tetragonal P4mm PbZr0.5Ti0.5O3(001) ferroelectric capacitor with Ag(001) electrodes under short-circuit boundary conditions, 17 cation planes thick, ending in PbO, ordered alloy, fcc Ag strained to fit the film, single domain | TASK on r²SCAN+rVV10 geometries (remark: the same calculation in HSE06 missed its lab check; an interface reacted) | conduction-band offset from the electrode Fermi level (P away from the interface) 1.67 eV | φBn at the interface where P points from the film into the electrode 1.30 eV | hole barrier height for polarization directed away from the interface 1.73 eV | hole barrier height for polarization directed toward the interface 2.10 eV